First-principles data

* ZrO2, tetragonal, S.G. P42/nmc, cation sites 6.25% La and 6.25% V, zero external stress, random alloy modelled by one Zr28La2V2O64 SQS: DFT-LDA (remark: the same calculation in r2SCAN+rVV10 missed its lab check) energy relative to the monoclinic phase -35.9 meV per formula unit
* ZrO2, tetragonal, S.G. P42/nmc, cation sites 6.25% Ga and 6.25% V, zero external stress, random alloy modelled by one Zr28Ga2V2O64 SQS: GGA-PBEsol (remark: the same calculation in r2SCAN+rVV10 missed its lab check; the tetragonal cell is distorted, and is tetragonal only on average) energy relative to the monoclinic phase 11.9 meV per formula unit